DFT results

Crystal & Space group & Case & Method & Remark & Mean outward displacement of first-shell atoms from the defect site [Å] \\
\hline
Ag6Mo2O7F3Cl & P3m1 & neutral O vacancy (site 1 of 3), 38-atom cell & DFT (PBEsol) & doubtful: the result may have an error that comes from the set-up or the analysis & -0.015 \\